formula, case, functional, remark, result
gas-phase reaction SnCl3(NEt2) → SnCl3(NHEt) + C2H4, -, ωB97M(2)//PBE0-D3(BJ), not checked against measurements, ΔrH(298 K) 81.9 kJ/mol
gas-phase reaction CH2CHOH → CH2CO + H2, -, optB88-vdW//PBE0-D3(BJ), not checked against measurements, "heat of reaction, ΔH, at 298 K 52.3 kJ/mol"
gas-phase reaction Al(N(CH3)2)2(Me-amd) → Al(CH3NC(CH2)NCH3)(N(CH3)2) + HN(CH3)2, "Me-amd: N,N'-dimethylacetamidinate", RPBE//PBE0-D3(BJ), not checked against measurements, "heat of reaction, ΔH, at 298 K 178.1 kJ/mol"
gas-phase reaction CH3CH2OH + SiCl(OSiH3)3 → HCl + Si(OSiH3)3(OCH2CH3), second reactant: a molecular model of a chloride; surface modeled: silica, ωB97M-V//ωB97X-D3(BJ), not checked against measurements, "reaction enthalpy ΔHr (298 K) -21.3 kJ/mol; ΔrG(100 °C, 1 bar) -4.8 kJ/mol; ΔrG(200 °C, 1 bar) -0.2 kJ/mol; ΔrG(300 °C, 1 bar) 4.3 kJ/mol; ΔrG(400 °C, 1 bar) 8.8 kJ/mol"
the gas-phase insertion NiCl2 + SiH2 → Ni(SiH2Cl)Cl, -, PW6B95-D3(BJ)//ωB97X-D3(BJ), "the same calculation in ωB97M-V missed its lab check on transition metals' reaction enthalpies; a species has a lower, rearranged form; the bond is only partly broken in the product", reaction enthalpy ΔHr (298 K) -226.5 kJ/mol
the gas-phase reaction Al(C2H5)2(acac) → Al(CH3C(O)CHC(CH2)O)(C2H5) + C2H6, acac: acetylacetonate, ωB97M-V//PBE0-D3(BJ), not checked against measurements, "heat of reaction, ΔH, at 298 K 94.0 kJ/mol"
gas-phase reaction Se(OiPr)2 + NH3 → Se(NH2)(OiPr) + iPrOH, -, r²SCAN-D4//PBE0-D3(BJ), not checked against measurements, ΔrH(298 K) 1.2 kJ/mol
the gas-phase reaction CH3C(O)OH + Si(OH)3(Si(OH)3) → SiH(OH)3 + Si(OH)3(OC(O)(CH3)), "second reactant: a molecular model of an oxygen vacancy, which is an Si-Si bond; surface modeled: silica", PBE0-D3(BJ)//ωB97X-D3(BJ), not checked against measurements, reaction enthalpy ΔHr (298 K) -118.5 kJ/mol
gas-phase reaction HfCp2(NMe2)2 → HfCp2H(NMe2) + MeN=CH2, -, ωB97M(2)//PBE0-D3(BJ), not checked against measurements, ΔrH(298 K) 152.9 kJ/mol
gas-phase abstraction Ru(chd)(CO)3 + H → Ru(cyclo[CH2CHCHCHCHCH])(CO)3 + H2, "chd: 1,3-cyclohexadiene", PBE0-D3(BJ)//ωB97X-D3(BJ), the same calculation in ωB97M-V missed its lab check on transition metals' reaction enthalpies, reaction enthalpy ΔHr (298 K) -62.4 kJ/mol
the gas-phase reaction AlMe2(vinyl) → AlHMe2 + C2H2, -, ωB97M-V//PBE0-D3(BJ) in PySCF, not checked against measurements, ΔrH(298 K) 184.8 kJ/mol
the gas-phase reaction Sn(OiPr)2 → SnH(OiPr) + Me2CO, -, ωB97M(2)//PBE0-D3(BJ), not checked against measurements, ΔrH(298 K) 143.1 kJ/mol
gas-phase reaction cyclo[C(CH3)CH2CH2CH2CH2CH] → cyclo[C(CH3)CHCH2CH2CH2CH] + H, -, r²SCAN+rVV10//PBE0-D3(BJ), not checked against measurements, "heat of reaction, ΔH, at 298 K 329.0 kJ/mol"
gas-phase reaction Al(C2H5)2Cl → Al(C2H5) + CH3CH2Cl, -, r²SCAN+rVV10//PBE0-D3(BJ), not checked against measurements, "heat of reaction, ΔH, at 298 K 344.5 kJ/mol"
gas-phase reaction Al(CH3CH(CH3)O)(N(CH3)2)2 → AlH(CH3CH(CH3)O)(N(CH3)2) + CH3NCH2, -, ωB97M-V//PBE0-D3(BJ) in PySCF, not checked against measurements, "heat of reaction, ΔH, at 298 K 165.4 kJ/mol"
gas-phase reaction B(OEt)3 + HF → BF(OEt)2 + EtOH, -, CCSD(T)//PBE0-D3(BJ), not checked against measurements, ΔrH(298 K) -7.9 kJ/mol
gas-phase reaction Si(NEtMe)4 + H2S → Si(NEtMe)3(SH) + HNEtMe, -, ωB97M(2)//PBE0-D3(BJ), not checked against measurements, ΔrH(298 K) 4.3 kJ/mol
the gas-phase reaction cyclo[C(CH3)CH2CH2CH2CH2CH] → cyclo[C(CH3)CHCH2CH2CHCH] + H2, -, r²SCAN-D4//PBE0-D3(BJ), not checked against measurements, "heat of reaction, ΔH, at 298 K 115.4 kJ/mol"
gas-phase reaction Mo((CH3)3CN)2(N(CH3)2)2 → Mo((CH3)3CN)(N(CH3)2)2 + (CH3)3CN, -, r²SCAN-D4//PBE0-D3(BJ), "not checked against measurements; a ground state's spin is unsure; a species has a lower, rearranged form", "heat of reaction, ΔH, at 298 K 481.1 kJ/mol"
the gas-phase silylation B(CH3)3 + SiH4 → CH3B(CH3)SiH3 + CH4, -, ωB97M-V//ωB97X-D3(BJ), not checked against measurements, "reaction enthalpy ΔHr (298 K) 30.1 kJ/mol; ΔrG(100 °C, 1 bar) 27.6 kJ/mol; ΔrG(200 °C, 1 bar) 26.5 kJ/mol; ΔrG(300 °C, 1 bar) 25.3 kJ/mol; ΔrG(400 °C, 1 bar) 24.1 kJ/mol"
the gas-phase silylation Al(C2H5)3 + Si2H6 → Al(C2H5)2(SiH3) + SiH3CH2CH3, -, PBE0-D3(BJ)//ωB97X-D3(BJ), not checked against measurements, reaction enthalpy ΔHr (298 K) -9.5 kJ/mol
gas-phase oxidative addition of HCl to IrCl(CO)3 to form IrHCl2(CO)3, -, PBE0-D3(BJ)//ωB97X-D3(BJ), the same calculation in ωB97M-V missed its lab check on transition metals' reaction enthalpies; the path may end in a higher isomer of the product, reaction enthalpy ΔHr (298 K) -20.0 kJ/mol
the gas-phase reaction Mo(acac)3 → Mo(CH3C(O)CHC(CH2)O)(acac)2 + H, acac: acetylacetonate, RPBE//PBE0-D3(BJ), not checked against measurements, "heat of reaction, ΔH, at 298 K 305.7 kJ/mol"
gas-phase reaction CH3C(CH2)NCH2 → CH3CCH + CH2NH, -, RPBE//PBE0-D3(BJ), not checked against measurements, "heat of reaction, ΔH, at 298 K 127.0 kJ/mol"